DFT results

Pd5CaSe in P4/mmm, tetragonal was studied in DFT-PBEsol, where its density of states within about 0.4 eV of the Fermi level equals 0.366 states/eV per atom.
Within DFT-PBE, neutral Fe on the Zr site (Fe(Zr)) in C15 ZrFe2 (supercell size: 24 atoms) is found to have a density of states within about 0.4 eV of the Fermi level of 0.892 states/eV per atom, a spin polarisation near the Fermi level of -17.44 %, a net spin moment of the cell of 29.3 μB and a largest spin moment on one atom of 2.822 μB.
An Al dopant on a Mo site (Al(Mo)) in TaMoS2Se2 in P3m1, trigonal (1/4 substitution) was studied in DFT (LDA), where its density of states within about 0.4 eV of the Fermi level equals 0.588 states/eV per atom.
LaYPd5Zn5 in P3m1, trigonal was studied in DFT-PBE, where its density of states within about 0.4 eV of the Fermi level equals 0.416 states/eV per atom.
Within WC, Na in P63/mmc is found to have a density of states within about 0.4 eV of the Fermi level of 0.475 states/eV per atom.
Within PW91, an As dopant on a C site (As(C)) in Si2CGe in R3m, rhombohedral (1/7 substitution) is found to have a density of states within about 0.4 eV of the Fermi level of 0.207 states/eV per atom.
A neutral missing Au atom (V(Au)) in LiAu2 in P-3m1, trigonal (biaxial ε∥ = +1.2% in (0001) ({111} in cubic indices), 27 atoms/cell) was studied in r2SCAN+SOC (remark: doubtful), where its density of states within about 0.4 eV of the Fermi level equals 0.227 states/eV per atom.
SiSn in P3m1, trigonal was studied in rSCAN, where its density of states within about 0.4 eV of the Fermi level equals 0.146 states/eV per atom.